DFT results

Compound & Case & Theory & Remark & Stable charge across the gap of GaAs [e] \\
\hline
a regular As-As bond with added F near the interface of Al2O3 on As-terminated GaAs(001) & 1.0 Å into the GaAs from interface 1, the upper As-terminated (001) face of GaAs against Al2O3 & TASK & one site in one model; shallow levels aren't counted; the passivant doesn't stay bonded at the defect; the defect moves or rebonds away from this site; includes a wider rearrangement of the stack & -1 \\